Simulation summary

Task: estimate the PET-MAD-S 1.6 (machine-learned potential) result for ZrVN$_{2}$ (space group P-6).
Answer: G$_{H}$ 140.4 GPa, Young's modulus (Voigt–Reuss–Hill average) 352.4 GPa, stiffness matrix element C11 435.3 GPa, stiffness matrix element C12 168.2 GPa, stiffness matrix element C13 112.3 GPa and stiffness matrix element C33 503.2 GPa

Task: estimate the SevenNet-0+D3(BJ) (machine-learned potential) result for ordered Hf$_{0.75}$Ti$_{0.25}$Se$_{2}$ (space group P1).
Answer: G$_{H}$ 26.02 GPa, Young's modulus (Voigt–Reuss–Hill average) 68.34 GPa, maximum zone-centre vibrational frequency of the computational cell 224.6 cm-1, enthalpy of mixing ΔH$_{mix}$ from the P21/c end members HfSe$_{2}$ and TiSe$_{2}$ 5.510 meV per atom, Poisson's ratio (Voigt–Reuss–Hill average) 0.313 and longitudinal wave speed c$_{L}$ in a polycrystal 3.505 km s⁻¹

Q: What does MACE-MPA-0 (machine-learned potential) give for Pb$_{3}$WO$_{6}$ (space group C2/m)?
A: The G$_{H}$ is 27.17 GPa, the Young's modulus (Voigt–Reuss–Hill average) is 72.57 GPa, the maximum zone-centre vibrational frequency of the computational cell is 737.4 cm-1, the Poisson's ratio (Voigt–Reuss–Hill average) is 0.336, the longitudinal wave speed c$_{L}$ in a polycrystal is 3.463 km s⁻¹ and the transverse acoustic velocity v$_{T}$ in polycrystalline form is 1.723 km s⁻¹.

Q: What does PET-OMat-S (machine-learned potential) give for GaAlB$_{2}$AsP$_{3}$ (space group Pm)?
A: The G$_{H}$ is 68.31 GPa, the Young's modulus (Voigt–Reuss–Hill average) is 167.3 GPa, the maximum zone-centre vibrational frequency of the computational cell is 706.2 cm-1, the enthalpy of mixing ΔH$_{mix}$ from the Pm end members GaAlB$_{2}$P$_{4}$ and GaAlB$_{2}$As$_{4}$ is -33.54 meV per atom, the Poisson's ratio (Voigt–Reuss–Hill average) is 0.224 and the empirically estimated Vickers hardness is 10.31 GPa.